According to DFT (r2SCAN), neutral antisite Ga on the Se sublattice (site 3 of 4) in a sheet of In7GaSe8 (cell size N_atoms = 32) has a geometric thickness (center to center of the outermost atoms) of 5.513 angstrom, an average nearest-neighbor outward relaxation at the defect site of 0.182 angstrom and a largest displacement of a host atom of 0.243 angstrom.

According to DFT (r2SCAN), a Lu atom occupying a Ba lattice site in Ba2LaRuO6 (space group P-1) (25% Lu doping) (remark: not the ground state) has a calculated widest band gap in the vicinity of the Fermi level of 1.277 eV and a calculated energy separation between the highest filled and lowest empty states of 0.131 eV.

According to r²SCAN+D3(BJ), a neutral Se vacancy defect (site 6 of 7) in V2Pt2SSe7 (space group Pm) (cell size N_atoms = 24) has an average nearest-neighbor outward relaxation at the defect site of 0.004 angstrom and a largest displacement of a host atom of 0.248 angstrom.

According to M06-2X, Hg2Be3Se3Te2 (space group Cm) has a median energy of optical excitations of 8.127 eV.

At the DFT-PBEsol level, a (11-20)-oriented HgZn3STe3 surface (space group P3m1) (6.4 Å thick) shows an ionization potential of 5.4 eV.

According to r²SCAN+SOC, TaNb2Ge2 (space group P4/mbm) (remark: doubtful: it includes the strain energy of another functional's geometry) has an E_form of -0.5 eV per atom.

At the hybrid DFT (HSE06) level, a neutral Sr vacancy defect in SrAl2Se2Te2 (space group Cccm) (cell size N_atoms = 28) (remark: doubtful: the moment doesn't fit the electron count, so bands are partly filled on this k-mesh) shows a calculated widest band gap in the vicinity of the Fermi level of 2.426 eV, a calculated energy separation between the highest filled and lowest empty states of 0.000 eV, a net magnetic moment of the simulation cell (spin only) of 1 μ_B and a highest spin magnetic moment among all atomic sites of 0.208 μ_B.

At the PBEsol+DMFT level, LaYMn4Si4 (space group P4/mmm) shows a largest long-lived d-shell local moment in the paramagnetic state of 2.170 μ_B and a largest equal-time local magnetic moment of any d shell of 2.765 μ_B.

According to SevenNet-0 (machine-learned potential), a N atom occupying an O lattice site in Pb2OClI (space group C2/m) (1 out of 6) has a substitution energy of 3.8 eV.

According to OFR2, BaPtPdIn2 (space group P4/nmm) has a calculated bandgap of 0.0 eV.

At the DFT (r2SCAN) level, a neutral V vacancy (site 3 of 6) in V6SiC3 (space group P21/m) (40-atom cell, from the pure elements) shows an E_f of 2.3 eV.

According to DFT-PBEsol, La4AgAuSi4 (space group Cm) has an E_form of -0.7 eV per atom.

At the r²SCAN+rVV10 level, an I atom occupying a Te lattice site (site 1 of 3) in Ta2Mo2Se5Te3 (space group P3m1) (1 out of 9) shows a substitution energy of -0.4 eV.

According to BEEF-vdW, infinite-layer SrCuO2 (space group P4/mmm) has a density of states within about 0.4 eV of the Fermi energy of 0.203 states/eV per atom.

At the DFT-PBEsol level, MoCo2 (space group P63/mmc) shows a lowest Γ-point phonon frequency excluding acoustic modes (imaginary reported as negative) of 71.54 cm-1.

At the hybrid DFT (HSE06) level, a Bi atom occupying a Co lattice site in Co4B6O13 (space group I-43m) (1 out of 8) (remark: not the ground state) shows a calculated widest band gap in the vicinity of the Fermi level of 2.633 eV, a calculated energy separation between the highest filled and lowest empty states of 0.378 eV, a net magnetic moment of the simulation cell (spin only) of 20 μ_B and a highest spin magnetic moment among all atomic sites of 2.711 μ_B.